Calculated properties

ordered MoSe1.5Te0.5, neutral vacant Te site (Vac_{Te}) in a sheet, periodic cell with 36 atoms
functional: HSE
remark: doubtful
VBM depth below vacuum: 5.81 eV

BaPdP (P213, no. 198), B on the P site (B_{P}), site fraction 1/16
functional: r²SCAN
energy of substitution: 2.47 eV

ZrTaO4 (P-1, no. 2), Ti on the Zr site (Ti_{Zr}), site fraction 1/6
functional: r²SCAN
spin polarization near the Fermi level: 3.38 %

Sc4FeIn3 (P4/mmm, no. 123)
functional: r2SCAN+rVV10
cell volume per atom: 20.7 A^3/atom

CaNi4Ge6 (I-42m, no. 121), (0 0 1) face, film thickness 4.4 Å
functional: r2SCAN+rVV10
remark: doubtful
N(E) within ~0.2 eV of EF: 0.553 states/eV per atom

Mg2RuCoSb2 (C2/c), neutral Ru-on-Sb antisite, 24-atom cell
functional: SOGGA
N(E) within ~0.4 eV of EF: 0.658 states/eV per atom
spin polarization near the Fermi level: -1.86 %
total spin moment ms of the cell: 3.178 Bohr magnetons
largest local magnetic moment (spin contribution): 0.817 Bohr magnetons

TiMnO4 (P2/c, no. 13)
functional: HSE
remark: not the ground state
theoretical largest gap near EF: 2.514 eV
theoretical HOMO-LUMO gap: 2.514 eV
largest local magnetic moment (spin contribution): 2.734 Bohr magnetons

Zr5Ga3, (101) film, about 7 Å thick
functional: N12
theoretical band gap: 0.00 eV

Mo5RuAgAl (Pmm2, no. 25), Si on the Al site (Si_{Al}), site fraction 1/4
functional: GGA-PBEsol
energy of substitution: -0.34 eV

Sn2Si4C5Ge (P2, no. 3)
functional: HSE
theoretical largest gap near EF: 0.942 eV
theoretical HOMO-LUMO gap: 0.942 eV

Li3AcAsP (C2/m)
functional: HSE
incompressibility: 54 GPa

TiW2 (Fd-3m, no. 227), Zr on the Ti site (Zr_{Ti}), site fraction 1/8
functional: SCAN
remark: doubtful: it includes the strain energy of another functional's geometry
energy of substitution: -0.40 eV

Ba4PdCuZn2 (P-6m2, no. 187), (11-20) face, film thickness 6.7 Å
functional: HSE
remark: doubtful: it includes the strain energy of another functional's geometry
E_surf: 0.47 J m⁻²

Ta2Au (Fmmm, no. 69), (1 0 0) face, film thickness 9.1 Å
functional: HSEsol
work function φ: 3.98 eV

K2Zn3O4 (C2/c, no. 15), S on the O site (S_{O}) (site 1 of 2), site fraction 1/16
functional: LDA
remark: doubtful: it includes the strain energy of another functional's geometry
energy of substitution: 1.89 eV

Ti4TaRu (C2/m), (110) surface, 11.6 Å film
functional: LDA
remark: doubtful: it includes the strain energy of another functional's geometry
E_surf: 2.39 J m⁻²

YbNi2P2 (I4/mmm, no. 139), (1 0 0) face, film thickness 5.8 Å
functional: HSE
remark: doubtful: it includes the strain energy of another functional's geometry
E_surf: 1.38 J m⁻²

TiCr2, (10-10) film, about 8 Å thick, with Mo for the outermost Cr
functional: LDA
N(E) within ~0.2 eV of EF: 1.036 states/eV per atom

BaVF6 (R-3m, no. 166), (11-20) face, film thickness 7.4 Å
functional: HSE
net spin moment: 0.12 Bohr magnetons per atom

silver bismuth tungstate (C2/m, no. 12), neutral H in an interstitial position (H_{i}), periodic cell with 24 atoms
functional: DD-r2SCANH
theoretical HOMO-LUMO gap: 2.345 eV
total spin moment ms of the cell: 1 Bohr magnetons
largest local magnetic moment (spin contribution): 0.773 Bohr magnetons

Zr6CN (P-31c, no. 163), B on the N site (B_{N}), site fraction 1/4
functional: HSE
energy of substitution: 3.40 eV

CrB-type zirconium monosilicide, Hf on the Zr site (Hf_{Zr}), site fraction 1/12
functional: N12
N(E) within ~0.4 eV of EF: 0.339 states/eV per atom

ordered In0.375Ga0.625P (Fmm2, no. 42)
functional: MS-B86bl
theoretical largest gap near EF: 1.552 eV
theoretical HOMO-LUMO gap: 1.552 eV

alumina (C2/c, no. 15), (0 1 0) face, film thickness 8.6 Å
functional: optB86b-vdW
remark: doubtful: it includes the strain energy of another functional's geometry
E_surf: 1.84 J m⁻²
experimental value: Al2O3 (phase not stated): mean surface energy 0.905 J/m² (face)